Computed values

When the dissociation of adsorbed CH3OH into adsorbed CH3 and OH on Si-terminated ZrSi2(021) (lattice parameters c < a < b) is calculated with RPBE//rev-vdW-DF2 (remark: not checked against measurements), the reaction energy (each species adsorbed separately) is -2.05 eV.

When Re(Al) in Al2SbAs (#115) (an ordered alloy) is calculated with r2SCAN+rVV10 (remark: this charge state isn't settled), the distance from the Re atom to its nearest neighbour, As (charge +1) is 2.43 Å and the displacement of the Re atom from the lattice site (charge +1) is 0.13 Å.

We ran HSE06 on r2SCAN geometries on a Ga atom (with a share of the trapped electrons; neighbours O at 1.87, 1.88 and 1.91 Å; nearest metal Ga at 2.43 Å; 2.99 Å from the defect) at interstitial H (charge -1; as a hydroxyl; nearest metals Ga at 2.4 Å, Ga at 2.5 Å, Ga at 2.8 Å, Ga at 3.0 Å and Ga at 3.2 Å) in amorphous Ga-Zn oxide (Ga:Zn = 5:1) (remark: such values missed their lab check; a learned potential made the glass; metals trap two of the electrons; includes a lasting rearrangement of the glass) and found that its quadrupole coupling C_Q of ⁷¹Ga is -21.8 MHz and its field-gradient asymmetry η is 0.62.

When diffusion of the interstitial B along the (114)[1-10] symmetric tilt grain boundary in C11b MoSi2 is calculated with RPBE (remark: not checked against measurements; a path might leave an antisite behind), the migration barrier (along [1-10]) is 1.53 eV, the migration barrier in the easiest direction minus the bulk's is -0.27 eV and the migration barrier in the easiest direction minus the bulk's, plus the segregation energy is -1.64 eV.

We ran ωB97M-V/SMD//B3LYP-D4 on the aqueous cleavage of the Si-N bond of Si(NH2)(OH)2-NH2 (a cluster model of silicon nitride) by H2PO4⁻ (3 further explicit waters, etchant at 1 mol/L, associative path) (remark: this method missed its lab check) and found that its Gibbs energy of the reactant complex relative to the separated reactants (25 °C) is 9.9 kJ/mol, its Gibbs energy of the first transition state relative to the separated reactants (Si-O forms, 25 °C) is 27.7 kJ/mol, its Gibbs energy of the first intermediate relative to the separated reactants (adduct, 25 °C) is 21.3 kJ/mol, its Gibbs energy of the second transition state relative to the separated reactants (H transfer, 25 °C) is 27.2 kJ/mol, its Gibbs energy of the second intermediate relative to the separated reactants (adduct, 25 °C) is -25.8 kJ/mol and its Gibbs energy of the third transition state relative to the separated reactants (Si-N breaks, 25 °C) is -17.8 kJ/mol.

We ran RPBE on r2SCAN geometries on dissolved Sb in V2N (P-31m) (rich limits set by the pure elements or spontaneous vacancies, ignoring other compounds) (remark: the same calculation in r2SCAN missed its lab check; this route is in doubt) and found that its equilibrium activation energy of diffusion by V vacancies, from its most stable site (V-rich) is 4.42 eV and its equilibrium activation energy of diffusion by V vacancies, from its most stable site (N-rich) is 3.15 eV.

When a Ga vacancy near the Si3N4 interface on both polar faces of Al0.25Ga0.75N (3.2 Å into the Al0.25Ga0.75N from interface 1, the metal face, (0001), of Al0.25Ga0.75N against Si3N4, at a site bonded to 4 N) is calculated with hybrid DFT (HSE06) (remark: one site in one model; shallow levels aren't counted; the defect moves or rebonds away from this site), the stable charge with the Fermi level at the VBM of Al0.25Ga0.75N is 4 e and the stable charge with the Fermi level at the CBM of Al0.25Ga0.75N is -3 e.

When V_O–F complex near the a-HfO2/a-SiO2 interface, model 2 (1.0 Å into the amorphous HfO2 from interface 1) is calculated with DFT (r2SCAN) (remark: one site in one model; shallow levels aren't counted), the stable charge across the gap of amorphous HfO2 is 1 e.